Q: What does PBEsol give for Ba3La3YO9 (R3)?
A: The transverse sound velocity v_t of the polycrystalline aggregate is 2.378 km s⁻¹ and the Debye temperature derived from elastic moduli is 300.0 K.

Q: What does Stillinger-Weber (force field) give for Cd3Zn2SeS3Te (Cm, #8)?
A: The transverse sound velocity v_t of the polycrystalline aggregate is 2.551 km s⁻¹ and the Debye temperature derived from elastic moduli is 290.0 K.

Q: What does PET-MAD-S 1.6 (machine-learned potential) give for Ba2CaSnSe3S (Pm)?
A: The transverse sound velocity v_t of the polycrystalline aggregate is 2.330 km s⁻¹ and the Debye temperature derived from elastic moduli is 245.8 K.

Q: What does r²SCAN give for YZn2 (Imma, #74)?
A: The transverse sound velocity v_t of the polycrystalline aggregate is 2.745 km s⁻¹ and the Debye temperature derived from elastic moduli is 335.4 K.

Task: estimate the PBEsol result for LuY2N3 (Imm2, #44).
Answer: transverse sound velocity v_t of the polycrystalline aggregate 2.322 km s⁻¹ and Debye temperature derived from elastic moduli 301.4 K

Q: What does PBEsol give for Ga3AlP2Sb2 (Cmm2, #35)?
A: The transverse sound velocity v_t of the polycrystalline aggregate is 2.869 km s⁻¹ and the Debye temperature derived from elastic moduli is 328.0 K.

Task: estimate the PBEsol result for Na2In2S3Te (C2, #5).
Answer: transverse sound velocity v_t of the polycrystalline aggregate 1.465 km s⁻¹ and Debye temperature derived from elastic moduli 161.0 K

Task: estimate the SevenNet-l3i5 (machine-learned potential) result for PbB2ZrS3O3 (P1, #1).
Answer: transverse sound velocity v_t of the polycrystalline aggregate 2.119 km s⁻¹ and Debye temperature derived from elastic moduli 267.9 K